Computed values

Formula & Theory & Remark & Binding energy of the free neutral atom to the sheet (positive if bound) [eV] \\
\hline
nitrogen ad-atom on a single freestanding sheet of 2H-phase WS2 & rev-vdW-DF2 & the same atoms are lower as another defect; not checked against measurements & 1.26 \\
silver ad-atom on a single freestanding sheet of 2H-phase WSe2 & hybrid DFT (HSE06) & not checked against measurements & 0.26 \\